Q: What does ωB97M-V//PBE0-D3(BJ) give for the gas-phase reaction MoO(OtBu)4 → MoO(OH)(OtBu)3 + Me2C=CH2 (remark: not checked against measurements)?
A: The enthalpy of reaction at 298 K is 60.0 kJ mol⁻¹, the reaction Gibbs energy, ΔrG, at T = 298 K and p = 1 bar is 1 kJ mol⁻¹, the reaction Gibbs energy, ΔrG, at T = 500 K and p = 1 bar is -40 kJ mol⁻¹ and the reaction Gibbs energy, ΔrG, at T = 700 K and p = 1 bar is -81 kJ mol⁻¹.

Task: estimate the ωB97M-V//PBE0-D3(BJ) result for the gas-phase reaction HfH4 + HF → HfH3F + H2.
Answer: enthalpy of reaction at 298 K -244.0 kJ mol⁻¹, reaction Gibbs energy, ΔrG, at T = 298 K and p = 1 bar -241 kJ mol⁻¹, reaction Gibbs energy, ΔrG, at T = 500 K and p = 1 bar -240 kJ mol⁻¹ and reaction Gibbs energy, ΔrG, at T = 700 K and p = 1 bar -239 kJ mol⁻¹

Task: estimate the PBE0-D3(BJ) result for the gas-phase reaction Si(tBu)(NMe2)3 → SiH(NMe2)3 + Me2C=CH2 (remark: not checked against measurements).
Answer: enthalpy of reaction at 298 K 96.4 kJ mol⁻¹ and ΔS(298 K, 1 bar) for the reaction 188 J/(mol K)

Task: estimate the r²SCAN-D4//ωB97X-D3(BJ) result for the gas-phase reaction Hf(MeCp)2(CH3)2 + SiH3NHSiH3 → Hf(N(SiH3)2)(MeCp)(CH3)2 + MeCpH (second reactant: a molecular model of an imide bridge; surface modeled: silicon nitride; MeCpH: 1-methylcyclopentadiene) (remark: not checked against measurements).
Answer: ΔH_rxn at 298 K 54.7 kJ mol⁻¹

Task: estimate the ωB97M(2)//PBE0-D3(BJ) result for the gas-phase reaction Nb(NtBu)(NEt2)3 → Nb(NtBu)H(NEt2)2 + EtN=CHMe (remark: not checked against measurements).
Answer: enthalpy of reaction at 298 K 161.5 kJ mol⁻¹

Q: What does ωB97M-V//ωB97X-D3(BJ) give for the gas-phase reaction SiCl3(CH2CH2CH3) + SiH(OSiH3)3 → Si(OSiH3)3(SiCl2(CH2CH2CH3)) + HCl (second reactant: a molecular model of a hydride; surface modeled: silica) (remark: not checked against measurements)?
A: The ΔH_rxn at 298 K is 105.4 kJ mol⁻¹, the ΔG of reaction at 100 °C and 1 bar is 120.8 kJ mol⁻¹, the ΔG of reaction at 200 °C and 1 bar is 125.1 kJ mol⁻¹, the ΔG of reaction at 300 °C and 1 bar is 129.2 kJ mol⁻¹ and the ΔG of reaction at 400 °C and 1 bar is 133.3 kJ mol⁻¹.

Task: estimate the PBE0-D3(BJ)//ωB97X-D3(BJ) result for the gas-phase reaction MoO2Br2 + Si(OH)2(OSiH3)2 → MoO2(OSi(OH)(OSiH3)2)Br + HBr (second reactant: a molecular model of a geminal silanol; surface modeled: silica) (remark: not checked against measurements).
Answer: ΔH_rxn at 298 K 4.5 kJ mol⁻¹

Task: estimate the ωB97M-V//ωB97X-D3(BJ) result for the formation of WCl4 and SiCl4 from WCl5 and SiCl3 via gas-phase abstraction (remark: this method missed its lab check on transition metals' reaction enthalpies; strong spin-orbit coupling is left out).
Answer: ΔH_rxn at 298 K -218.1 kJ mol⁻¹, ΔG of reaction at 100 °C and 1 bar -212.2 kJ mol⁻¹, ΔG of reaction at 200 °C and 1 bar -210.2 kJ mol⁻¹, ΔG of reaction at 300 °C and 1 bar -208.0 kJ mol⁻¹ and ΔG of reaction at 400 °C and 1 bar -205.8 kJ mol⁻¹

Q: What does r²SCAN+rVV10//PBE0-D3(BJ) give for the gas-phase reaction CoO → Co + O (remark: not checked against measurements)?
A: The enthalpy of reaction at 298 K is 438.3 kJ mol⁻¹.

Q: What does PBE0-D3(BJ) give for the gas-phase reaction GeH3(NHMe) → GeH2 + MeNH2 (remark: not checked against measurements)?
A: The enthalpy of reaction at 298 K is 152.8 kJ mol⁻¹ and the ΔS(298 K, 1 bar) for the reaction is 146 J/(mol K).

Q: What does r²SCAN-D4//PBE0-D3(BJ) give for the gas-phase reaction AlH3 + NH3 → AlH2(NH2) + H2 (remark: not checked against measurements)?
A: The enthalpy of reaction at 298 K is -95.9 kJ mol⁻¹.

Q: What does ωB97M-V//PBE0-D3(BJ) give for the gas-phase reaction Ir(EtCp)(CO)2 → Ir(EtCp)(CO) + CO (remark: not checked against measurements; a ground state's spin is unsure)?
A: The enthalpy of reaction at 298 K is 271.1 kJ mol⁻¹.

Task: estimate the ωB97M-V//ωB97X-D3(BJ) result for the gas-phase ligand exchange SiH(CH3)3 + SiH2Cl2 → SiCl(CH3)3 + SiH3Cl (remark: not checked against measurements).
Answer: ΔH_rxn at 298 K -21.4 kJ mol⁻¹, ΔG of reaction at 100 °C and 1 bar -19.5 kJ mol⁻¹, ΔG of reaction at 200 °C and 1 bar -19.0 kJ mol⁻¹, ΔG of reaction at 300 °C and 1 bar -18.5 kJ mol⁻¹ and ΔG of reaction at 400 °C and 1 bar -18.1 kJ mol⁻¹

Task: estimate the r²SCAN-D4//PBE0-D3(BJ) result for the gas-phase reaction Bi(OiPr)3 → Bi(OH)(OiPr)2 + propene (remark: not checked against measurements).
Answer: enthalpy of reaction at 298 K 64.0 kJ mol⁻¹

Q: What does CCSD(T)//ωB97X-D3(BJ) give for the gas-phase abstraction TiBr4 + CH3 → TiBr3 + CH3Br (remark: the same calculation in ωB97M-V missed its lab check on transition metals' reaction enthalpies)?
A: The ΔH_rxn at 298 K is 22.1 kJ mol⁻¹.

Q: What does ωB97M-V//ωB97X-D3(BJ) give for the gas-phase reaction NH3 + cyclo[OSiH2OSiH2OSiH2] → NH2SiH2OSiH2OSiH2OH (second reactant: a molecular model of a siloxane ring of three Si; surface modeled: silica) (remark: not checked against measurements)?
A: The ΔH_rxn at 298 K is 20.7 kJ mol⁻¹, the ΔG of reaction at 100 °C and 1 bar is 63.0 kJ mol⁻¹, the ΔG of reaction at 200 °C and 1 bar is 74.7 kJ mol⁻¹, the ΔG of reaction at 300 °C and 1 bar is 86.3 kJ mol⁻¹ and the ΔG of reaction at 400 °C and 1 bar is 97.7 kJ mol⁻¹.